Simulation summary

According to DFT-PBEsol, hexagonal lanthanum fluoroselenide (space group #194) (+2% biaxial strain in the (0001) plane, other dimensions held) has a total energy per atom referenced to zero strain of 11.57 meV atom⁻¹ and a direction-averaged in-plane stress σip (positive for tension) of 4.555 GPa. According to DFT-PBEsol, VFe4AlSi2 (space group R3m) (-0.8% uniaxial strain along [0001]) has a density of states within about 0.4 eV of the Fermi energy of 0.497 states/eV per atom, a total energy per atom referenced to zero strain of 0.814 meV atom⁻¹ and a uniaxial stress (tension positive) of -3.023 GPa.